Computed values

| Compound | Space group | Case | Theory | Remark | Surface formation energy [J m-2] |
|---|---|---|---|---|---|
| (110) cubic CrIrAl2 surface | #225 | d_slab = 8.5 Å | DFT (LDA) | doubtful: it includes the strain energy of another functional's geometry | 2.13 |
| (001) orthorhombic CoNi2 surface | #71 | d_slab = 7.3 Å | DFT (PBEsol) | - | 2.76 |
| IrSnSe | P21/c | (001) surface, 8.9 Å film | PET-MAD-S 1.6 (machine-learned potential) | - | 0.93 |
| (001) monoclinic CaV2O6 surface | #15 | d_slab = 8.3 Å | DFT (PBEsol) | - | 0.56 |